First-principles data

| Crystal | System | Functional | Remark | Thermodynamically stable charge state for all Fermi levels in the GaN gap [e] |
|---|---|---|---|---|
| an N dangling bond (backed by two Si and one Ga) with added H near the interface of Si3N4 on the polar faces of GaN | 1.3 Å into the amorphous Si3N4 from interface 1, the Ga face, (0001), of GaN against Si3N4 | DFT (r2SCAN) | one site in one model; shallow levels aren't counted; a lower structure may be missing; a form with H as a separate proton is probably lower | 0.00 |